{"formula": "orthorhombic NH₄NaSO₄·2H₂O", "sg": "P2₁2₁2₁, orthorhombic", "case": "(001) surface, H termination above H and 2 O", "xc": "r2SCAN+rVV10", "surface energy γ [J/m^2]": 0.33}
{"formula": "double perovskite Nd₂CoMnO₆", "case": "(10-1) surface, O termination above O and O", "xc": "r2SCAN+U", "surface energy γ [J/m^2]": 1.55}
{"formula": "orthorhombic Cd(NH₃)₂B₆O₁₀N₂H₆", "sg": "Fdd2, orthorhombic", "case": "(010) surface, H termination above N", "xc": "r2SCAN+rVV10", "surface energy γ [J/m^2]": 0.51}
{"formula": "Ba3InO", "sg": "Pm-3m", "case": "(110) surface, ending in half a plane of Ba over BaInO", "xc": "r2SCAN+rVV10", "surface energy γ [J/m^2]": 0.58}
{"formula": "rocksalt PrO", "case": "(111) surface, half a layer of Pr termination above O", "xc": "r2SCAN", "surface energy γ [J/m^2]": 1.42}
{"formula": "PrB3O6", "sg": "C2/c", "case": "(010) surface, ending in 2 B over 2 O", "xc": "r2SCAN", "surface energy γ [J/m^2]": 0.68}
{"formula": "monoclinic Gd₂O₃", "case": "(010) surface, Gd₂O₃ termination above Gd₂O₃", "xc": "r2SCAN", "surface energy γ [J/m^2]": 1.49}
{"formula": "triclinic rubidium manganese oxide RbMnO₂", "sg": "P-1, triclinic", "case": "(110) surface, Rb termination above Rb and Rb", "xc": "r2SCAN+U", "surface energy γ [J/m^2]": 0.40}
{"formula": "monoclinic Ba₂Cu(PO₄)₂", "sg": "C2/m, monoclinic", "case": "(20-1) surface, Ba termination above O", "xc": "r2SCAN", "surface energy γ [J/m^2]": 0.55}
{"formula": "half-Heusler ScNiBi", "case": "(110) surface, ScNiBi termination above ScNiBi", "xc": "r2SCAN", "surface energy γ [J/m^2]": 1.28}
{"formula": "wurtz-stannite Ag₂CdSiS₄", "case": "(110) surface, Cd termination above S", "xc": "r2SCAN", "surface energy γ [J/m^2]": 0.27}
{"formula": "rhombohedral ordered In₀.₅Al₀.₅Sb", "sg": "R3m, rhombohedral", "case": "(11-20) surface, InAlSb₂ termination above InAlSb₂", "xc": "r2SCAN+rVV10", "surface energy γ [J/m^2]": 0.62}
{"formula": "monoclinic cadmium zinc telluride CdZn₂Te₃", "sg": "Cc, monoclinic", "case": "(010) surface, CdZnTe termination above Te", "xc": "r2SCAN+rVV10", "surface energy γ [J/m^2]": 0.41}
{"formula": "body-centered cubic Au", "case": "(100) surface, Au termination above Au", "xc": "r2SCAN", "surface energy γ [J/m^2]": 1.14, "lab value": "Au (Fm-3m): mean surface energy 1.41 J/m² (near melting point)"}
{"formula": "triclinic ordered Hf₀.₇₅Ti₀.₂₅O₂", "sg": "P-1, triclinic", "case": "(010) surface, 2 O termination above O", "xc": "r2SCAN", "surface energy γ [J/m^2]": 1.53}
{"formula": "orthorhombic Hg₂CdSeS₂", "sg": "Cmc2₁, orthorhombic", "case": "(100) surface, HgS termination above CdSe", "xc": "r2SCAN+rVV10", "surface energy γ [J/m^2]": 0.30}
{"formula": "rhombohedral strontium palladium germanide Sr₂Pd₃Ge", "sg": "R-3m, rhombohedral", "case": "(01-12) surface, half a layer of PdGe termination above Sr", "xc": "r2SCAN", "surface energy γ [J/m^2]": 0.72}
{"formula": "orthorhombic YPdAu₂ intermetallic", "sg": "Pmmn, orthorhombic", "case": "(001) surface, 2 Au termination above Pd", "xc": "r2SCAN", "surface energy γ [J/m^2]": 1.02}
{"formula": "hexagonal TbZnSn intermetallic", "sg": "P6₃/mmc, hexagonal", "case": "(0001) surface, half a layer of Tb termination above Sn", "xc": "r2SCAN", "surface energy γ [J/m^2]": 1.28}
{"formula": "monoclinic lanthanum silver silicide La₃Ag₄Si₂", "sg": "C2/m, monoclinic", "case": "(31-3) surface, La₃Ag₄Si₂ termination above La₃Ag₄Si₂", "xc": "r2SCAN", "surface energy γ [J/m^2]": 1.15}
{"formula": "monoclinic CuCrP₂Se₆", "sg": "C2, monoclinic", "case": "(001) surface, 3 Se termination above P", "xc": "r2SCAN+rVV10", "surface energy γ [J/m^2]": 0.15}
{"formula": "Cs3AlGe2O7", "sg": "C2/c", "case": "(010) surface, ending in 2 Cs over O", "xc": "r2SCAN", "surface energy γ [J/m^2]": 0.18}
{"formula": "monoclinic Cs₂GeSe₃", "sg": "C2/m, monoclinic", "case": "(11-1) surface, Cs termination above Se", "xc": "r2SCAN+rVV10", "surface energy γ [J/m^2]": 0.20}
{"formula": "Co3N", "sg": "P6322", "case": "(11-21) surface, ending in half a plane of N over 3 Co", "xc": "r2SCAN", "surface energy γ [J/m^2]": 1.70}
{"formula": "monoclinic lanthanum copper phosphide La₂Cu₂P₃", "sg": "C2/m, monoclinic", "case": "(010) surface, La₂Cu₂P₃ termination above La₂Cu₂P₃", "xc": "r2SCAN", "surface energy γ [J/m^2]": 1.14}
{"formula": "rhombohedral silver indium sulfide AgInS₂", "sg": "R-3m, rhombohedral", "case": "(11-20) surface, AgInS₂ termination above AgInS₂", "xc": "r2SCAN", "surface energy γ [J/m^2]": 0.40}
{"formula": "trigonal RbK₂TbV₂O₈", "sg": "P-3m1, trigonal", "case": "(0001) surface, half a layer of Rb termination above O", "xc": "r2SCAN", "surface energy γ [J/m^2]": 0.40}
{"formula": "tetragonal strontium tin oxide Sr₄Sn₃O₁₀", "sg": "I4/mmm, tetragonal", "case": "(102) surface, SnO₂ termination above SrO, SrO, SnO₂ and SrO", "xc": "r2SCAN", "surface energy γ [J/m^2]": 1.47}
{"formula": "LaSb3O9", "sg": "Cmcm", "case": "(100) surface, ending in 2 O over LaSb3O5", "xc": "r2SCAN", "surface energy γ [J/m^2]": 1.21}
{"formula": "BaGaSbO5", "sg": "C2/c", "case": "(110) surface, ending in O over Ba", "xc": "r2SCAN", "surface energy γ [J/m^2]": 0.76}
{"formula": "delafossite AgAlO2", "sg": "R-3m", "case": "(11-20) surface, ending in AgAlO2 over AgAlO2", "xc": "r2SCAN", "surface energy γ [J/m^2]": 1.39}
{"formula": "tetragonal HfTi₄Bi₄ intermetallic", "sg": "I4/m, tetragonal", "case": "(310) surface, Bi termination above Ti, Bi and Ti", "xc": "r2SCAN", "surface energy γ [J/m^2]": 0.61}